Simulation summary

- amorphous InGaZnO4 of low density (4.75 g/cm³), Ga atom (bonded to 4 O; 3.56 Å from the defect) at interstitial H (charge +1; as a hydroxyl; nearest metals Ga at 2.4 Å, In at 2.7 Å, Zn at 2.9 Å, In at 2.9 Å and Zn at 3.2 Å): LAK on r2SCAN geometries (remark: such values missed their lab check; a learned potential made the glass) C_Q(⁷¹Ga) 14.8 MHz